* low-cristobalite SiO2(101) (single-silanol coverage: 4.9 nm⁻²), band of the antisymmetric Si-O stretch of O bonded to two Si and Y (one mode per cell) at the reacting site before the step Y-O-H* + HfCl4 → Y-O-HfCl3* + HCl (earlier: YCp3 binds at O-H and loses Cp as CpH, then H2O replaces the grafted group's Cp with OH, releasing CpH (twice)), 1.6 nm² cell: DFT (PBEsol) (remark: one OH had gained or lost an atom beforehand, which the equation doesn't show) mean length of the bonds involved in the stretch 1.647 Å